Simulation summary

According to r²SCAN, an O atom (bonded to 1 In, 1 Ga and 1 Zn; 3.18 Å from the defect) at an O vacancy holding two H (charge 0; as two H on metals; the missing O was bonded to 3 In and 1 Ga; nearest metals Ga at 1.9 Å, In at 2.3 Å, In at 2.4 Å, In at 2.8 Å and In at 3.6 Å) in low-density amorphous InGaZnO₄ (5.53 g/cm³) (remark: such values missed their lab check; a learned potential made the glass; includes a lasting rearrangement of the glass) has a ¹⁷O NMR quadrupolar coupling parameter C_Q of 4.11 MHz and an asymmetry parameter η of the electric field gradient tensor of 0.58.